Calculated properties

scission of RhH* into Rh* and H* on a RhAl(110) surface exposing both Al and Rh / rev-vdW-DF2 (remark: this method puts whole depositions too far uphill) / reaction energy relative to isolated adsorbed species, without coadsorbate interactions: 0.01 eV
N(CH$_3$)$_2$ + N$_2$H$_4$ → HN(CH$_3$)$_2$ + NH$_2$NH reaction with all species adsorbed on N/Ti-terminated TiN(100) / rev-vdW-DF2 (remark: not checked against measurements) / reaction energy relative to isolated adsorbed species, without coadsorbate interactions: -0.26 eV
amorphous SiO2 with 4.1 OH per nm², reaction O-H* + Ta(NtBu)(NMe2)3 → O-Ta(NHtBu)(NMe2)3* (Ta(NtBu)(NMe2)3 = (tert-butylimido)tris(dimethylamido)tantalum), 1.45 nm² cell / optB88-vdW//r2SCAN+rVV10 (remark: not checked against measurements; one patch of a glass that a learned potential made; the reference surface relaxed to a lower form; the slab has a lower form) / final-state energy with products adsorbed, relative to reactants at infinite separation: -2.73 eV
SiCl$_3$CH$_3$* dissociation to CH$_3$* and SiCl$_3$* on the silicon-terminated (021) surface of C49-phase TiSi$_2$ (a < c < b setting) / optB88-vdW//rev-vdW-DF2 (remark: not checked against measurements) / reaction energy relative to isolated adsorbed species, without coadsorbate interactions: -0.63 eV